Calculated properties

gaseous Co(acac)(C2H4), name: (acetylacetonato)(ethylene)cobalt by G0W0@ωB97X-D3(BJ)//ωB97X-D3(BJ) (remark: not checked against measurements) → E$_B$ of occupied level 25 (numbered from the HOMO, degenerate levels grouped) 13.9 eV, E$_B$ of occupied level 26 (numbered from the HOMO, degenerate levels grouped) 14.2 eV, E$_B$ of occupied level 27 (numbered from the HOMO, degenerate levels grouped) 14.2 eV, E$_B$ of occupied level 28 (numbered from the HOMO, degenerate levels grouped) 14.4 eV, E$_B$ of occupied level 29 (numbered from the HOMO, degenerate levels grouped) 14.7 eV, E$_B$ of occupied level 30 (numbered from the HOMO, degenerate levels grouped) 14.7 eV
gaseous Rh(hfac)(CO), name: carbonyl(hexafluoroacetylacetonato)rhodium by G0W0@ωB97X-D3(BJ)//ωB97X-D3(BJ) (remark: not checked against measurements) → E$_B$ of occupied level 25 (numbered from the HOMO, degenerate levels grouped) 21.2 eV, E$_B$ of occupied level 26 (numbered from the HOMO, degenerate levels grouped) 22.3 eV, E$_B$ of occupied level 27 (numbered from the HOMO, degenerate levels grouped) 24.0 eV, E$_B$ of occupied level 28 (numbered from the HOMO, degenerate levels grouped) 24.8 eV, E$_B$ of occupied level 29 (numbered from the HOMO, degenerate levels grouped) 25.8 eV, E$_B$ of occupied level 30 (numbered from the HOMO, degenerate levels grouped) 33.0 eV
gaseous IrCp(vtms)(CO), name: carbonyl(cyclopentadienyl)(vinyltrimethylsilane)iridium by G0W0@ωB97X-D3(BJ)//ωB97X-D3(BJ) (remark: not checked against measurements) → E$_B$ of occupied level 25 (numbered from the HOMO, degenerate levels grouped) 18.8 eV, E$_B$ of occupied level 26 (numbered from the HOMO, degenerate levels grouped) 21.9 eV, E$_B$ of occupied level 27 (numbered from the HOMO, degenerate levels grouped) 22.6 eV, E$_B$ of occupied level 28 (numbered from the HOMO, degenerate levels grouped) 23.0 eV, E$_B$ of occupied level 29 (numbered from the HOMO, degenerate levels grouped) 23.5 eV, E$_B$ of occupied level 30 (numbered from the HOMO, degenerate levels grouped) 27.5 eV
gaseous BCl2(dmae), name: dichloro(2-dimethylaminoethoxy)borane by G0W0@ωB97X-D3(BJ)//ωB97X-D3(BJ) (remark: not checked against measurements) → E$_B$ of occupied level 25 (numbered from the HOMO, degenerate levels grouped) 31.9 eV